First-principles data

- 4H-SiC [P6₃mc], initial space group P63mc, form 1: Tersoff (force field) total energy with respect to the R3m structure 0.00 meV per atom